Simulation summary

ordered Cd0.5Hg0.5P2 [F222]; PET-OMAD-S (machine-learned potential); θD^el 247.9 K
AuAgSr4O4F2 [C2/m]; DFT-PBEsol; θD^el 197.2 K
CdTiAlGa intermetallic [Pmmm], SL with (m, n) = (1, 1); DFT (r2SCAN); θD^el 409.5 K
CrMoAs4 (chromium molybdenum arsenide) [P-6m2], SL with (m, n) = (1, 1); MACE-MPA-0 (machine-learned potential) (remark: doubtful: it relaxed to a cell whose proportions differ from the given one's by over 8%); θD^el 267.3 K
ordered Hf0.5Zr0.5WSi [Fmm2]; PET-OMat-S (machine-learned potential); θD^el 389.8 K
Ba2CPNIBr [Cm], SL with (m, n) = (1, 1); PET-OMat-S (machine-learned potential); θD^el 136.7 K
MgRuZn [Amm2]; PET-OMat-S (machine-learned potential); θD^el 341.1 K
RbCs2Cu3P2 (rubidium cesium copper phosphide) [R-3m]; DFT-PBEsol; θD^el 130.2 K
ordered TiNiSi0.5Ge0.5 [P21/m], SL with (m, n) = (2, 2); PET-OMat-S (machine-learned potential); θD^el 492.7 K
AlAg [P-6m2], 1 + 1 superlattice; DFT (LDA); θD^el 307.9 K
V4MoWMnFe [Pmm2], 1 + 1 superlattice; SevenNet-0 (machine-learned potential); θD^el 205.8 K
Ni2TeS6 [P-31m]; DFT-PBEsol; θD^el 314.1 K
Ag2CsI2Br [Cmcm]; SevenNet-l3i5 (machine-learned potential); θD^el 83.03 K
VPdPt intermetallic [Pmmn], SL with (m, n) = (2, 2); DFT-PBEsol; θD^el 390.9 K
ordered CaZn0.5Cd0.5P [P2/m], SL with (m, n) = (2, 2); DFT-PBEsol; θD^el 321.8 K
ordered ZnS0.5Te0.25Se0.25 [I-4], SL with (m, n) = (1, 1); Stillinger-Weber (force field); θD^el 315.6 K